HISS predicts that a vacancy on an O site near the interface of SiO2 with polar-face 4H-SiC (structure model 3) (0.7 Å into the amorphous SiO2 from interface 1, the Si face, (0001), of 4H-SiC against SiO2, total charge 0, reaction: among the atoms of Si-Si + H2, a step that breaks H-H and forms Si-H and Si-H) (remark: one path at one site in one model; not checked against measurements) has a reaction energy (final less initial state) of -2.35 eV. RPBE predicts that a Si dangling bond (backed by two O and one Si) near the interface of SiO2 on Si(110) (1.4 Å into the amorphous SiO2 from interface 1, total charge 0, reaction: Si-F + H2O → Si-OH + HF) (remark: one path at one site in one model; the products have a lower arrangement; not checked against measurements) has a reaction energy (final less initial state) of 1.32 eV. LC-ωPBE gives a silicon dangling bond back-bonded to three carbon atoms near the interface of Al2O3 with the (0001) face of 4H-SiC (0.8 Å into the 4H-SiC from interface 1, the Si face, (0001), of 4H-SiC against Al2O3, total charge 0, reaction: Si• + HCl → Si-Cl + H) (remark: one path at one site in one model; the start was held apart, and is no minimum; the path dips below its end; not checked against measurements) a reaction energy (final less initial state) of -0.87 eV. HISS predicts that an N vacancy near the interface of SiO2 on GaN(1-100) (6.2 Å into the GaN from interface 1, total charge +2, reaction: H in the N vacancy → the vacancy + H on a nearby anion) (remark: one path at one site in one model; not checked against measurements) has a reaction energy (final less initial state) of 1.33 eV. HISS predicts that a regular Al-O bond near the interface of Al2O3 on Si(001) (1.8 Å into the amorphous Al2O3 from interface 1, the upper (001) face of Si against Al2O3, total charge 0, reaction: Al-O + H2O → Al-OH + H-O) (remark: one path at one site in one model; an end point may not be fully relaxed; the path dips below its start; not checked against measurements) has a reaction energy (final less initial state) of -0.57 eV. r2SCAN+rVV10 predicts that an O vacancy near the a-HfO2/monolayer-WSe2 interface (6.3 Å into the amorphous HfO2 from interface 1, total charge 0, reaction: among the atoms of the O vacancy + H2, a step that breaks Hf-O, Hf-O, Hf-O and Hf-H and forms Hf-H and Hf-O) (remark: one path at one site in one model; the start was held apart, and is no minimum; the H2 is bound to the site; the start differs between HSE06 and r2SCAN; not checked against measurements) has a reaction energy (final less initial state) of -1.56 eV. HISS gives Ge DB with Ge_2O backbonding near the HfO2/Ge(001) interface (0.4 Å into the Ge from interface 2, the lower (001) face of Ge against HfO2, total charge +1, reaction: Ge-H → bare Ge + H in a nearby bond) (remark: one path at one site in one model; a carrier stays in the bands, so the reacting atoms have another charge; not checked against measurements) a reaction energy (final less initial state) of 1.40 eV. HISS gives a Si dangling bond (backed by one Ge, one O and one Si) near the interface of HfO2/SiO2 on Si0.5Ge0.5(001) strained to Si (0.7 Å into the Si0.5Ge0.5 from interface 1, the upper (001) face of Si0.5Ge0.5 against SiO2, total charge 0, reaction: Si• + NH3 → Si-NH2 + H) (remark: one path at one site in one model; the molecule starts bonded to another atom; the released atom ends up bonded, not free; not checked against measurements) a reaction energy (final less initial state) of 1.45 eV. HSE06 gives an O vacancy near the interface of HfO2/SiO2 on Si(110) (0.5 Å into the amorphous SiO2 from interface 1, the upper (110) face of Si against SiO2, total charge 0, reaction: Si-Si + H2O → Si-OH + H-Si) (remark: one path at one site in one model; not checked against measurements) a reaction energy (final less initial state) of -0.63 eV. HSE06 predicts that an O vacancy near the interface of SiO2 on Si0.75Ge0.25(001) strained to Si (2.0 Å into the amorphous SiO2 from interface 1, total charge 0, reaction: Si-Si + NH3 → Si-NH2 + H-Si) (remark: one path at one site in one model; an end point may not be fully relaxed; the path dips below its end; not checked against measurements) has a reaction energy (final less initial state) of -0.12 eV. r2SCAN predicts that an As dangling bond (back-bonds to one As, one Ga and one In) near Al2O3 on In0.5Ga0.5As(001) with an As-terminated surface (1.3 Å into the In0.5Ga0.5As from interface 1, the upper As-terminated (001) face of In0.5Ga0.5As against Al2O3, total charge 0, reaction: among the atoms of As• + HCl, a step that breaks Al-O and Cl-H and forms As-H, Al-Cl, O-Al, O-Al, Al-O and Al-Cl) (remark: one path at one site in one model; may include a change elsewhere in the stack; the start is hardly a minimum; not checked against measurements) has a reaction energy (final less initial state) of -2.11 eV. r2SCAN predicts that a Si dangling bond (backed by two N and one O) near the interface of Si4O5N2 on Si(001) (1.9 Å into the amorphous Si4O5N2 from interface 1, total charge 0, reaction: Si-Cl + H2O → Si-OH + HCl) (remark: one path at one site in one model; not checked against measurements) has a reaction energy (final less initial state) of -0.39 eV. HSE06 gives Ge DB with Ge_2O backbonding near the GeO2/Ge(001) interface (0.9 Å into the Ge from interface 1, total charge -1, reaction: Ge-H → bare Ge + H in a nearby bond) (remark: one path at one site in one model; a carrier stays in the bands, so the reacting atoms have another charge; not checked against measurements) a reaction energy (final less initial state) of 1.33 eV. r2SCAN predicts that an oxygen vacancy (V_O) in the vicinity of the β-Ga2O3(-201)/amorphous SiO2 interface (1.5 Å into the amorphous SiO2 from interface 1, total charge +1, reaction: among the atoms of Si-H-Si, a step that breaks Ga-O, O-Si and Si-H and forms Ga-O, Ga-O and O-H) (remark: one path at one site in one model; may include a change elsewhere in the stack; not checked against measurements) has a reaction energy (final less initial state) of 1.46 eV. HISS gives an As dangling bond backed by two Ga and one As, near the Al2O3/As-terminated GaAs(001) interface (1.2 Å into the GaAs from interface 1, the upper As-terminated (001) face of GaAs against Al2O3, total charge -1, reaction: As-H + H in a bond of the channel → bare As + H2) (remark: one path at one site in one model; the bonds that change differ from those named; not checked against measurements) a reaction energy (final less initial state) of 0.21 eV. HSE06 gives a regular O atom near the interface of amorphous SiO2 on rutile SnO2(101) (1.9 Å into the amorphous SiO2 from interface 1, total charge +1, reaction: O-H → H on another O, sought towards the channel's middle) (remark: one path at one site in one model; not checked against measurements) a reaction energy (final less initial state) of 0.75 eV.